Calculated properties

Calculations on Ge substituting for Al (site 5 of 7) in Al7P2As5 (R3m) (14.3% Ge) with DFT (PBE) (remark: doubtful) yield a net spin moment of the cell of 0.127 μB and a largest spin moment on one atom of 0.038 μB.

With PET-OMat-S (machine-learned potential), we obtain for a (1 0 0)-oriented surface of VSnO₄ (Cmmm, no. 65) (13.0 Å thin film) a surface energy of 0.96 J/m2.

With PET-OMAD-S+D3(BJ) (machine-learned potential), we obtain for the point defect As_Te in Hg₄Te₃S (P4̄3m, no. 215) (1/12 substitution) a substitution energy of 0.77 eV.

With PBE+D3(BJ), we obtain for a sheet of Sc2Sb2SeTe5 (Cm) (1 layer) (remark: doubtful) an ionization energy of 4.94 eV.

With DFT (PBEsol), we obtain for a neutral As vacancy (7-fold site) in Ca3In2As4 (Pnnm) (36-atom cell) (remark: doubtful) a net spin moment of the cell of 0.334 μB and a largest spin moment on one atom of 0.035 μB.

With DFT (LDA), we obtain for a (112̄0)-oriented surface of InAlAs₂ (P3m1, no. 156) (10.4 Å thin film) a surface energy of 0.65 J/m2.

With DFT (PBE), we obtain for the point defect Bi_Ti in Ba₂TiRuO₆ (P4/mmm, no. 123) (1/4 substitution) a lattice constant a of 4.095 Å, a lattice constant c of 8.184 Å, a mean distance from the doped site to its 6 nearest neighbours of 2.233 Å and a change in volume per atom of 5.725 %.

Calculations on VPtSe₂Te₂ (Cm, no. 8) with vdW-DF-cx yield a net magnetic moment of 0.15 μB/atom.